| crystal | symmetry | theory | result |
|---|---|---|---|
| IrMoHf$_{2}$ | P4/mmm, tetragonal | r²SCAN | NN Hf–Ir separation 2.84 angstrom; NN Hf–Mo separation 2.84 angstrom |
| orthorhombic ThBa3S7 | Imm2 | r²SCAN+rVV10 | closest S–S contact distance 2.10 angstrom; NN Th–S separation 2.82 angstrom; NN Ba–S separation 3.16 angstrom |